DFT results

CCSD(T)//ωB97X-D3(BJ) gives the gas-phase conversion of IrF6 to Ir(HCOO)F5 via protonolysis by HCOOH with release of HF (remark: the same calculation in ωB97M-V missed its lab check on transition metals' reaction enthalpies; strong spin-orbit coupling is left out) a reaction enthalpy at 298 K of 48.3 kJ/mol.
PW6B95-D3(BJ)//ωB97X-D3(BJ) predicts that the gas-phase ligand exchange AlH(CH3)2 + AlH3 → AlH2(CH3) + AlH2(CH3) (remark: not checked against measurements) has a reaction enthalpy at 298 K of -0.4 kJ/mol.
PBE0-D3(BJ) gives the gas-phase reaction W(NtBu)2(NMe2)2 + H2 → W(NtBu)2H(NMe2) + HNMe2 (remark: not checked against measurements) a reaction enthalpy at 298 K of 53.6 kJ/mol and a reaction entropy at 298 K and 1 bar of 53 J/(mol K).
r²SCAN-D4//ωB97X-D3(BJ) predicts that the homogeneous gas reaction in which RuCl2(CO)2 oxidatively adds HCl to afford RuHCl3(CO)2 (remark: the same calculation in ωB97M-V missed its lab check on transition metals' reaction enthalpies) has a reaction enthalpy at 298 K of 52.9 kJ/mol.
PW6B95-D3(BJ)//ωB97X-D3(BJ) predicts that the gas-phase conversion of In(CH3)3 to In(CH3O)(CH3)2 via protonolysis by CH3OH with release of CH4 has a reaction enthalpy at 298 K of -72.8 kJ/mol.
CCSD(T)//PBE0-D3(BJ) gives the gas-phase reaction MoCp(CO)2(NO) → MoCp(CO)(NO) + CO (remark: the same calculation in ωB97M-V missed its lab check; a ground state's spin is unsure) a reaction enthalpy at 298 K of 205.7 kJ/mol.
ωB97M-V//ωB97X-D3(BJ) predicts that the insertion TiBr4(g) + SiF2(g) → Ti(SiBrF2)Br3(g) (remark: this method missed its lab check on transition metals' reaction enthalpies) has a reaction enthalpy at 298 K of -62.0 kJ/mol, a Gibbs energy of reaction at 100 °C and 1 bar of -3.8 kJ/mol, a Gibbs energy of reaction at 200 °C and 1 bar of 12.9 kJ/mol, a Gibbs energy of reaction at 300 °C and 1 bar of 29.5 kJ/mol and a Gibbs energy of reaction at 400 °C and 1 bar of 46.1 kJ/mol.
r²SCAN-D4//PBE0-D3(BJ) predicts that the gas-phase reaction BiI3 + NH3 → BiI2(NH2) + HI (remark: not checked against measurements) has a reaction enthalpy at 298 K of 118.1 kJ/mol.
ωB97M-V//ωB97X-D3(BJ) gives the homogeneous gas reaction in which Rh(CH2CHCH2)(CO) oxidatively adds HCl to afford RhH(CH2CHCH2)Cl(CO) (remark: this method missed its lab check on transition metals' reaction enthalpies) a reaction enthalpy at 298 K of -102.0 kJ/mol, a Gibbs energy of reaction at 100 °C and 1 bar of -48.7 kJ/mol, a Gibbs energy of reaction at 200 °C and 1 bar of -34.3 kJ/mol, a Gibbs energy of reaction at 300 °C and 1 bar of -19.9 kJ/mol and a Gibbs energy of reaction at 400 °C and 1 bar of -5.6 kJ/mol.
CCSD(T)//ωB97X-D3(BJ) gives the exchange reaction WF6(g) + BCl3(g) → WClF5(g) + BCl2F(g) (remark: not checked against measurements) a reaction enthalpy at 298 K of -22.7 kJ/mol.
PBE0-D3(BJ) predicts that the gas-phase reaction HiPr-amd → CH3CH(CH3)NHC(CH3)N + CH3CHCH3 (HiPr-amd: N,N'-diisopropylacetamidine) (remark: not checked against measurements) has a reaction enthalpy at 298 K of 308.4 kJ/mol and a reaction entropy at 298 K and 1 bar of 206 J/(mol K).
ωB97M-V//ωB97X-D3(BJ) predicts that the insertion WOF4(g) + SiH2(g) → WO(SiH2F)F3(g) (remark: this method missed its lab check on transition metals' reaction enthalpies) has a reaction enthalpy at 298 K of -216.0 kJ/mol, a Gibbs energy of reaction at 100 °C and 1 bar of -165.6 kJ/mol, a Gibbs energy of reaction at 200 °C and 1 bar of -151.5 kJ/mol, a Gibbs energy of reaction at 300 °C and 1 bar of -137.5 kJ/mol and a Gibbs energy of reaction at 400 °C and 1 bar of -123.5 kJ/mol.
ωB97M-V//PBE0-D3(BJ) gives the gas-phase reaction Ti(iBu)(OMe)3 → TiH(OMe)3 + Me2C=CH2 (remark: not checked against measurements) a reaction enthalpy at 298 K of 102.1 kJ/mol, a Gibbs energy of reaction at 298 K and 1 bar of 51 kJ/mol, a Gibbs energy of reaction at 500 K and 1 bar of 14 kJ/mol and a Gibbs energy of reaction at 700 K and 1 bar of -22 kJ/mol.
ωB97M-V//PBE0-D3(BJ) gives the gas-phase reaction CH2CHCCH → CH2CCCH + H a reaction enthalpy at 298 K of 417.7 kJ/mol.
PBE0-D3(BJ)//ωB97X-D3(BJ) predicts that the gas-phase oxidative addition RhCl(PF3)2 + SiH2Cl2 → Rh(SiH2Cl)Cl2(PF3)2 (remark: the same calculation in ωB97M-V missed its lab check on transition metals' reaction enthalpies; a species has a lower, rearranged form) has a reaction enthalpy at 298 K of -51.7 kJ/mol.
rev-vdW-DF2//PBE0-D3(BJ) gives the gas-phase reaction CH3F → CHF + H2 (remark: not checked against measurements) a reaction enthalpy at 298 K of 379.0 kJ/mol.
PBE0-D3(BJ)//ωB97X-D3(BJ) predicts that the insertion TaBr5(g) + SiF2(g) → Ta(SiBrF2)Br4(g) (remark: the same calculation in ωB97M-V missed its lab check on transition metals' reaction enthalpies) has a reaction enthalpy at 298 K of -124.9 kJ/mol.
PBE0-D3(BJ)//ωB97X-D3(BJ) predicts that the gas-phase reaction MoOCl4 + Si(OOH)(OSiH3)3 → Mo(OOSi(OSiH3)3)(OH)Cl4 (second reactant: a molecular model of a hydroperoxide; surface modeled: silica) (remark: not checked against measurements) has a reaction enthalpy at 298 K of 13.1 kJ/mol.
ωB97M-V//PBE0-D3(BJ) predicts that the gas-phase reaction Si(CH3)3(OCH(CH2N(CH3)2)(CH3)) → CH3N(CH3)CH2CHCH2 + Si(CH3)3(OH) (remark: not checked against measurements) has a reaction enthalpy at 298 K of 66.9 kJ/mol.
ωB97M-V//ωB97X-D3(BJ) predicts that the gas-phase insertion of Rh(acac) into NH3 to form RhH(acac)(NH2) (acac: acetylacetonate) (remark: this method missed its lab check on transition metals' reaction enthalpies; a ground state's spin is unsure) has a reaction enthalpy at 298 K of -58.4 kJ/mol, a Gibbs energy of reaction at 100 °C and 1 bar of 2.0 kJ/mol, a Gibbs energy of reaction at 200 °C and 1 bar of 18.5 kJ/mol, a Gibbs energy of reaction at 300 °C and 1 bar of 34.8 kJ/mol and a Gibbs energy of reaction at 400 °C and 1 bar of 50.9 kJ/mol.
r²SCAN+rVV10//PBE0-D3(BJ) gives the gas-phase reaction WCl3 → WCl2 + Cl (remark: a ground state's spin is unsure) a reaction enthalpy at 298 K of 437.2 kJ/mol.
ωB97M(2)//PBE0-D3(BJ) predicts that the gas-phase reaction In(tBu)3 → InH(tBu)2 + Me2C=CH2 (remark: not checked against measurements) has a reaction enthalpy at 298 K of 74.4 kJ/mol.
ωB97M-V//ωB97X-D3(BJ) predicts that the gas-phase abstraction NbH3Cp2 + H → NbH2Cp2 + H2 (remark: this method missed its lab check on transition metals' reaction enthalpies) has a reaction enthalpy at 298 K of -182.3 kJ/mol, a Gibbs energy of reaction at 100 °C and 1 bar of -191.6 kJ/mol, a Gibbs energy of reaction at 200 °C and 1 bar of -194.0 kJ/mol, a Gibbs energy of reaction at 300 °C and 1 bar of -196.3 kJ/mol and a Gibbs energy of reaction at 400 °C and 1 bar of -198.6 kJ/mol.
r²SCAN-D4//PBE0-D3(BJ) predicts that the gas-phase reaction Mo(N(CH3)2)4 → Mo(CH3NCH2)(N(CH3)2)2 + HN(CH3)2 (remark: not checked against measurements) has a reaction enthalpy at 298 K of 142.0 kJ/mol.